Simulation summary

Calculations on a hexagonal La₃CrAl₃Ge₂(101̄0) slab (P6̄2m) (6.2 Å slab) with HSE06 yield a density of states N(E) averaged over approximately E_F ± 0.2 eV of 0.302 states/eV per atom, a spin polarization near the Fermi level of -8.64 % and a maximum local spin moment of 3.995 μ_B. With r2SCAN+D3(BJ)-ATM+SOC, we obtain for orthorhombic FrNa₂Bi (Pmmn) a density of states N(E) averaged over approximately E_F ± 0.2 eV of 0.138 states/eV per atom. Calculations on a (110) film of Mg4In3Ga2 (about 8 Å thick (on the ordered crystal's own axes), with Al for the outermost In) with MS1 yield a density of states N(E) averaged over approximately E_F ± 0.2 eV of 0.311 states/eV per atom. With r2SCAN, we obtain for a monoclinic Pt₂Ni₅(0 0 1) slab (C2/m) (17.0 Å slab) a density of states N(E) averaged over approximately E_F ± 0.2 eV of 1.068 states/eV per atom, a spin polarization near the Fermi level of -72.30 % and a maximum local spin moment of 1.033 μ_B. With r2SCAN, we obtain for a tetragonal AuCu₂(1 1 0) slab (I4/mmm) (6.5 Å slab) a density of states N(E) averaged over approximately E_F ± 0.2 eV of 0.260 states/eV per atom. Calculations on a tetragonal Gd₂CoAl₄Ge₂(0 0 1) slab (I4/mmm) (9.7 Å slab) with PBEsol yield a density of states N(E) averaged over approximately E_F ± 0.2 eV of 0.703 states/eV per atom and a maximum local spin moment of 6.932 μ_B. With r2SCAN, we obtain for a tetragonal Au₆CuIn₂(1 1 0) slab (P4₂/mnm) (12.5 Å slab) a density of states N(E) averaged over approximately E_F ± 0.2 eV of 0.318 states/eV per atom. Calculations on the (010) surface of Hf5Zn (Cmmm) (6.5 Å film) with HSE06 yield a density of states N(E) averaged over approximately E_F ± 0.2 eV of 1.336 states/eV per atom. With r2SCAN+rVV10, we obtain for the (110) surface of ScNi2Ga (Fm-3m) (4.2 Å film) a density of states N(E) averaged over approximately E_F ± 0.2 eV of 0.614 states/eV per atom. With HSE12, we obtain for a tetragonal MnN(1 1 0) slab (I4/m) (5.3 Å slab) a density of states N(E) averaged over approximately E_F ± 0.2 eV of 0.212 states/eV per atom. Calculations on hexagonal CoAl₃ (P6₃/mmc) with WC yield a density of states N(E) averaged over approximately E_F ± 0.2 eV of 0.202 states/eV per atom. Calculations on an orthorhombic TaVWSi₆(0 1 0) slab (Fmm2) (7.9 Å slab) with HSE06 yield a density of states N(E) averaged over approximately E_F ± 0.2 eV of 0.440 states/eV per atom. With HSE03, we obtain for the (110) surface of Mg3La4Co2 (P2/m) (13.2 Å film) a density of states N(E) averaged over approximately E_F ± 0.2 eV of 0.689 states/eV per atom. Calculations on monoclinic Fe₂Pt₄Ni₃ (C2/m) with HSE06 yield a density of states N(E) averaged over approximately E_F ± 0.2 eV of 0.311 states/eV per atom, a spin polarization near the Fermi level of -33.43 % and a maximum local spin moment of 3.639 μ_B. With HSE03, we obtain for an orthorhombic NbPd₂(0 1 0) slab (Immm) (9.8 Å slab) a density of states N(E) averaged over approximately E_F ± 0.2 eV of 0.650 states/eV per atom. Calculations on a slab cut parallel to the (001) plane of NiHfAs₂ (thickness t ≈ 13 Å (ordered-cell indices), Sb substitution at the outermost As sites) with PBEsol yield a density of states N(E) averaged over approximately E_F ± 0.2 eV of 0.439 states/eV per atom. With r2SCAN+rVV10, we obtain for a monoclinic MnAu₆Ag₂(0 0 1) slab (C2/m) (16.4 Å slab) a density of states N(E) averaged over approximately E_F ± 0.2 eV of 0.318 states/eV per atom, a spin polarization near the Fermi level of -12.83 % and a maximum local spin moment of 4.432 μ_B. With TASK, we obtain for a rhombohedral Mg₃Au₂Ag₂(112̄0) slab (R3̄m) (9.2 Å slab) (remark: doubtful) a density of states N(E) averaged over approximately E_F ± 0.2 eV of 0.262 states/eV per atom. With HSE06, we obtain for a slab cut parallel to the (100) plane of MgScHf (~8 Å thick, outermost Mg replaced by Ag) a density of states N(E) averaged over approximately E_F ± 0.2 eV of 0.938 states/eV per atom. Calculations on an orthorhombic V₂Rh₃(0 1 0) slab (Immm) (7.1 Å slab) with optB88-vdW yield a density of states N(E) averaged over approximately E_F ± 0.2 eV of 1.229 states/eV per atom. With vdW-DF-cx, we obtain for the (110) surface of AgZn4 (C2/m) (10.5 Å film) a density of states N(E) averaged over approximately E_F ± 0.2 eV of 0.305 states/eV per atom. With r2SCAN+SOC, we obtain for rhombohedral Mg₂Rh₃Ge₂ (R3̄m) a density of states N(E) averaged over approximately E_F ± 0.2 eV of 0.444 states/eV per atom. With HISS, we obtain for a slab cut parallel to the (001) plane of YFe₄Sn₆ (thickness t ≈ 9 Å (ordered-cell indices), Pb substitution at the outermost Sn sites) a density of states N(E) averaged over approximately E_F ± 0.2 eV of 0.264 states/eV per atom, a spin polarization near the Fermi level of 3.83 % and a maximum local spin moment of 2.979 μ_B. With SG4, we obtain for a trigonal Sc₃GeS₂(112̄0) slab (P3̄m1) (7.4 Å slab) a density of states N(E) averaged over approximately E_F ± 0.2 eV of 0.531 states/eV per atom. With PBEsol, we obtain for the (100) surface of CaSc2Zn9 (C2/m) (12.8 Å film) a density of states N(E) averaged over approximately E_F ± 0.2 eV of 0.620 states/eV per atom. With HSE12s, we obtain for a hexagonal Hf₂Zr₇(101̄0) slab (P6̄2m) (7.5 Å slab) a density of states N(E) averaged over approximately E_F ± 0.2 eV of 1.382 states/eV per atom. Calculations on a monoclinic Ti₂VC₂(0 0 1) slab (C2/m) (5.5 Å slab) with r2SCAN yield a density of states N(E) averaged over approximately E_F ± 0.2 eV of 0.824 states/eV per atom. Calculations on trigonal Y₂ZnGa₃ (P3m1) with HSE06 yield a density of states N(E) averaged over approximately E_F ± 0.2 eV of 0.398 states/eV per atom. With r2SCAN, we obtain for an orthorhombic V₂Pd₃(0 0 1) slab (Cmcm) (8.7 Å slab) a density of states N(E) averaged over approximately E_F ± 0.2 eV of 1.093 states/eV per atom. With PBEsol, we obtain for a monoclinic Sr₅Ca₂(0 0 1) slab (C2/c) (15.9 Å slab) a density of states N(E) averaged over approximately E_F ± 0.2 eV of 1.492 states/eV per atom. With optB88-vdW, we obtain for the (0001) surface of D024 TiPt3 (P63/mmc) (6.7 Å film) a density of states N(E) averaged over approximately E_F ± 0.2 eV of 0.711 states/eV per atom. With PBEsol, we obtain for the (101) surface of Ta5RhPt4 (P4/mmm) (5.5 Å film) a density of states N(E) averaged over approximately E_F ± 0.2 eV of 0.827 states/eV per atom.